Calculated properties

N3≡Si• dangling bond near the Si3N4/Al0.25Ga0.75N polar-face interfaces, 5.1 Å into the amorphous Si3N4 from interface 2, the N face, (000-1), of Al0.25Ga0.75N against Si3N4, total charge 0, reaction: Si• + HF → Si-F + H / r2SCAN+rVV10 (remark: one path at one site in one model; the start was held apart, and is no minimum; the path dips below its start; not checked against measurements) / reaction energy (negative = exothermic): -0.42 eV
unsaturated Ga bond with As_2O back-bonds near the interface of Al2O3 on cation-terminated In0.5Ga0.5As(001), 0.5 Å into the In0.5Ga0.5As from interface 2, the lower cation-terminated (001) face of In0.5Ga0.5As against Al2O3, total charge 0, reaction: Ga-H + H2O → Ga-OH + H2 / r²SCAN (remark: one path at one site in one model; an end point may not be fully relaxed; the path dips below its end; the products have a lower arrangement; not checked against measurements) / reaction energy (negative = exothermic): 0.34 eV
near-interface trivalent silicon (two Si back bonds, one O back bond), Al2O3 on Si(001), 0.6 Å into the Si from interface 1, the upper (001) face of Si against Al2O3, total charge 0, reaction: Si• + H2O → Si-OH + H / LC-ωPBE (remark: one path at one site in one model; the released atom ends up bonded, not free; an end point may not be fully relaxed; the path dips below its start; not checked against measurements) / reaction energy (negative = exothermic): -0.52 eV
Si(110)/SiO2 system, Si dangling bond (backed by three Si, a centre of the Pb family) near the interface, 0.9 Å into the Si from interface 1, total charge 0, reaction: Si• + NH3 → Si-NH2 + H / LC-ωPBE (remark: one path at one site in one model; the released atom ends up bonded, not free; an end point may not be fully relaxed; the path dips below its start; not checked against measurements) / reaction energy (negative = exothermic): 0.13 eV
SiO2 on pseudomorphic Si0.75Ge0.25(001) with the in-plane lattice constant of Si, Si dangling bond (backed by two Si and one Ge, a model of the Pb1 centre) near the interface, 1.0 Å into the Si0.75Ge0.25 from interface 1, total charge -1, reaction: Si-H + H in a bond of the channel → bare Si + H2 / HSE (remark: one path at one site in one model; the bonds that change differ from those named; the reactants have a lower arrangement; the products have a lower arrangement; this method missed its lab check) / reaction energy (negative = exothermic): 0.17 eV
As dangling bond (backed by two Ga and one As) near the interface of Al2O3 on As-terminated GaAs(001), 1.2 Å into the GaAs from interface 1, the upper As-terminated (001) face of GaAs against Al2O3, total charge 0, reaction: As• + H2 → As-H + H / r2SCAN+rVV10 (remark: one path at one site in one model; the released atom ends up bonded, not free; not checked against measurements) / reaction energy (negative = exothermic): 0.25 eV
ordinary Ge–Ge bond in the vicinity of the interface of nitrided GeO2 with (001) germanium, 1.1 Å into the Ge from interface 2, total charge 0, reaction: among the atoms of Ge-Ge + H2O, a step that breaks Ge-Ge and O-H and forms Ge-H and Ge-H / HISS (remark: one path at one site in one model; not checked against measurements) / reaction energy (negative = exothermic): 1.08 eV
V_O near the a-SiO2/a-InGaZnO4 interface, model 2, 6.6 Å into the amorphous InGaZnO4 from interface 1, total charge +2, reaction: H in the O vacancy + H on a nearby anion → the vacancy + H2 / r²SCAN (remark: one path at one site in one model; the end is hardly a minimum; the reactants have a lower arrangement; not checked against measurements) / reaction energy (negative = exothermic): 1.29 eV